HSE06 predicts that Cd1 S1 Se5 Zn5 (#156) (-2.4% [11-20] uniaxial strain, lateral dimensions fixed) has a mean distance to the nearest neighbour of 2.436 Å, a shortest distance from Se to its first shell of neighbours of 2.451 Å and a longest distance from Se to its first shell of neighbours of 2.638 Å.

PBEsol gives MnCdAl$_{2}$ intermetallic (#139) (same cell size and shape as MnGaAl$_{2}$) a mean distance to the nearest neighbour of 2.644 Å and a mean distance from the Cd site to its 12 nearest neighbours of 2.691 Å.

r2SCAN predicts that platinum vanadium germanide (PtV$_{2}$Ge$_{4}$) (#166) (same cell size and shape as PtNi$_{2}$Ge$_{4}$) has a mean distance to the nearest neighbour of 2.461 Å and a mean distance from the V site to its 8 nearest neighbours of 2.492 Å.

r2SCAN predicts that Ge1 La1 Ru2 Si1 (#107) (under biaxial strain of +2.25% in the (001) plane, other dimensions fixed) has a mean distance to the nearest neighbour of 2.592 Å, a shortest distance from Ru to its first shell of neighbours of 2.398 Å and a longest distance from Ru to its first shell of neighbours of 2.474 Å.

r²SCAN+rVV10 predicts that MoZrSeTe3 (P3m1) (+0.75% shear strain between [11-20] and [0001]) has a mean distance to the nearest neighbour of 2.745 Å, a shortest distance from Se to its first shell of neighbours of 2.660 Å and a longest distance from Se to its first shell of neighbours of 2.669 Å.

r2SCAN predicts that Nb$_{3}$Zr$_{2}$W$_{3}$ intermetallic (#71) (applied [100]–[001] shear of +3.6%) has a mean distance to the nearest neighbour of 2.711 Å, a shortest distance from W to its first shell of neighbours of 2.686 Å and a longest distance from W to its first shell of neighbours of 3.532 Å.

r²SCAN+D3(BJ) predicts that Ca6SO2Br6 (P-31m) (on the lattice of Ca6SO2Cl6) has a mean distance to the nearest neighbour of 2.612 Å and a mean distance from the Br site to its 3 nearest neighbours of 2.786 Å.

r2SCAN gives zinc-blende InN (applied [110]–[001] shear of +6.75%) a mean distance to the nearest neighbour of 2.151 Å, a shortest distance from In to its first shell of neighbours of 2.151 Å and a longest distance from In to its first shell of neighbours of 2.184 Å.

HSE06 gives Na2GaH5 (P4/mmm) (on the lattice of Na2AlH5) a mean distance to the nearest neighbour of 1.940 Å and a mean distance from the Ga site to its 6 nearest neighbours of 1.737 Å.

r2SCAN gives mercury oxide (HgO) (#160) (same cell size and shape as CdO) a mean distance to the nearest neighbour of 2.190 Å and a mean distance from the Hg site to its 4 nearest neighbours of 2.208 Å.

r2SCAN predicts that YHg$_{2}$Al$_{2}$ intermetallic (#139) (same cell size and shape as YAu$_{2}$Al$_{2}$) has a mean distance to the nearest neighbour of 2.711 Å and a mean distance from the Hg site to its 5 nearest neighbours of 2.599 Å.

r²SCAN+rVV10 gives Hf3 S1 Se3 Te2 (#8) (-2.25% [010] uniaxial strain, lateral dimensions fixed) a mean distance to the nearest neighbour of 2.655 Å, a shortest distance from S to its first shell of neighbours of 2.517 Å and a longest distance from S to its first shell of neighbours of 2.547 Å.

r2SCAN gives copper bismuth selenide (Cu$_{3}$BiSe$_{4}$) (#215) (same cell size and shape as Cu$_{3}$BiS$_{4}$) a mean distance to the nearest neighbour of 2.328 Å and a mean distance from the Se site to its 3 nearest neighbours of 2.287 Å.

PBEsol predicts that Co$_{2}$Pt intermetallic (#164) (under biaxial strain of +2% in the (0001) plane, other dimensions fixed) has a mean distance to the nearest neighbour of 2.500 Å, a shortest distance from Co to its first shell of neighbours of 2.416 Å and a longest distance from Co to its first shell of neighbours of 2.670 Å.

HSE06+D3 gives titanium tungsten oxide (TiW$_{2}$O$_{8}$) (#164) (same cell size and shape as ZrW$_{2}$O$_{8}$) a mean distance to the nearest neighbour of 1.790 Å and a mean distance from the Ti site to its 6 nearest neighbours of 1.973 Å.

PBEsol gives Ti$_{2}$CrPt$_{9}$ intermetallic (#123) (under biaxial strain of -3% in the (110) plane, other dimensions fixed) a mean distance to the nearest neighbour of 2.660 Å, a shortest distance from Pt to its first shell of neighbours of 2.654 Å and a longest distance from Pt to its first shell of neighbours of 2.749 Å.

r2SCAN gives Ti4Mn3Rh (P4/mmm) (-4.5% uniaxial strain along [110], other dimensions held) a mean distance to the nearest neighbour of 2.486 Å, a shortest distance from Mn to its first shell of neighbours of 2.448 Å and a longest distance from Mn to its first shell of neighbours of 2.594 Å.

PBEsol predicts that CoPt3 (Pm-3m) (+1% uniaxial strain along [001], other dimensions held) has a mean distance to the nearest neighbour of 2.707 Å, a shortest distance from Co to its first shell of neighbours of 2.707 Å and a longest distance from Co to its first shell of neighbours of 2.721 Å.

r2SCAN gives Zr2IrRu3 (R-3m) (+1.5% biaxial strain in the (0001) plane, other dimensions held) a mean distance to the nearest neighbour of 2.765 Å, a shortest distance from Ru to its first shell of neighbours of 2.609 Å and a longest distance from Ru to its first shell of neighbours of 2.637 Å.

r2SCAN predicts that Tl2AsBi (I-42d) (on the lattice of In2AsBi) has a mean distance to the nearest neighbour of 2.729 Å and a mean distance from the Tl site to its 4 nearest neighbours of 2.787 Å.

r2SCAN gives TaMo$_{3}$ intermetallic (#71) (+2% [001] uniaxial strain, lateral dimensions fixed) a mean distance to the nearest neighbour of 2.761 Å, a shortest distance from Ta to its first shell of neighbours of 2.761 Å and a longest distance from Ta to its first shell of neighbours of 2.827 Å.

rev-vdW-DF2 predicts that Ga2 S1 Se2 (#164) (same cell size and shape as Sb$_{2}$SSe$_{2}$) has a mean distance to the nearest neighbour of 2.637 Å and a mean distance from the Ga site to its 6 nearest neighbours of 2.717 Å.

r2SCAN predicts that ordered Ta$_{0.25}$Nb$_{0.75}$CoP (#6) (applied [100]–[001] shear of +4.5%) has a mean distance to the nearest neighbour of 2.331 Å, a shortest distance from Nb to its first shell of neighbours of 2.505 Å and a longest distance from Nb to its first shell of neighbours of 3.015 Å.

r2SCAN gives Al6 As5 B1 P2 (#44) (under biaxial strain of +1% in the (001) plane, other dimensions fixed) a mean distance to the nearest neighbour of 2.383 Å, a shortest distance from Al to its first shell of neighbours of 2.381 Å and a longest distance from Al to its first shell of neighbours of 2.448 Å.